Calculated properties

Task: estimate the r²SCAN+U result for K2Ni3F8 (C2/m).
Answer: electron effective mass along the b axis 11 m_0 and electron effective mass along the c axis 14 m_0

Task: estimate the r2SCAN result for Li3Sm2DySe6 (C2/m).
Answer: electron effective mass along the b axis 0.41 m_0, effective electron mass in the a direction 0.41 m_0 and out-of-plane (⊥ ab) electron effective mass m* 0.52 m_0